Simulation summary

When a C atom (in C2H6In; bonded to 3 H and In; one of 2 alike) of the adsorbed product of the step InMe3 → InMe2* + Me* on bare Ir(111) (coverage 0.98 per nm²) is calculated with PBEsol ΔSCF on r2SCAN+rVV10 geometries (remark: not checked against measurements; the product may have lower forms), the C 1s core-level shift relative to C bonded to 3 H and In in gas-phase InMe3, with the work function of the adsorbate-free surface added is -1.10 eV.
We ran PBEsol ΔSCF on r2SCAN+rVV10 geometries on a C atom (bonded to 2 H and 2 C) of intact adsorbed Si(nPr)(OMe)3 on hydroxylated monoclinic HfO2(-111), with 2.3 terminal OH and 2.3 bridging OH per nm² (coverage 0.76 per nm²) (remark: not checked against measurements) and found that its core-level C 1s binding-energy shift (relative to C bonded to 2 H and 2 C in gaseous Si(nPr)(OMe)3) is -1.28 eV.
We ran r2SCAN ΔSCF on r2SCAN+rVV10 geometries on a C atom (in a molecule with no bond to the surface; bonded to H, O and C) of intact adsorbed MeCHO on (101) face of alpha-cristobalite SiO2 carrying 4.9 hydroxyls per square nanometre as single silanols (coverage 0.61 per nm²) (remark: not checked against measurements; at best metastable, as a reacted form is lower; less sure, as electrons probably drifted into a level that the hole pulls down) and found that its core-level C 1s binding-energy shift (relative to C bonded to H, O and C in gaseous MeCHO) is 0.26 eV and its final-state (screening) part of the C 1s shift (relative to C bonded to H, O and C in gaseous MeCHO) is -1.08 eV.
We ran RPBE ΔSCF on r2SCAN+rVV10 geometries on a C atom (in CH3O; bonded to 3 H and O) of reacted MeOH (split into CH3O (on Mo) and H (on Mo)) on bare (110)-oriented molybdenum surface (coverage 0.89 per nm²) (remark: not checked against measurements; other products may be lower) and found that its core-level C 1s binding-energy shift (relative to C bonded to 3 H and O in gaseous MeOH, after adding the adsorbate-free surface's work function) is -1.75 eV.
We ran HSE06 ΔSCF on r2SCAN+rVV10 geometries on a C atom (in CH3O; bonded to 3 H and O) of reacted HCHO (turned into CH3O (with H from the slab, on Si)) on Si(100)-(2×1), with one H on each dimer atom (coverage 0.85 per nm²) (remark: not checked against measurements; other products may be lower) and found that its C 1s XPS chemical shift vs. the C atom bonded to 2 H and O in the free HCHO molecule is -3.77 eV.
We ran RPBE ΔSCF on r2SCAN+rVV10 geometries on a C atom (bonded to H and 2 N) of intact adsorbed imidazole on Ru(0001) with one hcp-bound O atom per four top-layer Ru atoms (2×2 periodicity) (coverage 0.99 per nm²) (remark: not checked against measurements) and found that its core-level C 1s binding-energy shift (relative to C bonded to H and 2 N in gaseous imidazole, after adding the adsorbate-free surface's work function) is -0.85 eV.
When a C atom (bonded to 2 H, N and C; one of 2 alike) of intact adsorbed HNEt2 on amorphous Al2O3 with 7.2 OH per nm² (coverage 0.90 per nm²) is calculated with HSE06 ΔSCF on r2SCAN+rVV10 geometries (remark: not checked against measurements; one small patch, and a learned potential made the glass; the surface is metastable, as it has a lower form), the core-level C 1s binding-energy shift (relative to C bonded to 2 H, N and C in gaseous HNEt2) is 0.31 eV.
We ran PBEsol ΔSCF on r2SCAN+rVV10 geometries on a C atom (bonded to 2 O and C, and to Si of the surface) of intact adsorbed CF3COOH on bare CoSi2(111), ending in a Si-Co-Si trilayer (coverage 0.91 per nm²) (remark: not checked against measurements; at best metastable, as a reacted form is lower) and found that its C 1s core-electron binding energy shift (ΔCEBE) from C attached to 2 O and another C in an isolated CF3COOH molecule, with the adsorbate-free slab's work function added is -3.79 eV.